Computed values

With DFT-r2SCAN, we obtain for Al1 Cu2 Ga1 Te4 (space group I-4, #82) (remark: without LO-TO splitting) a highest Γ-point phonon frequency of 303 cm⁻¹.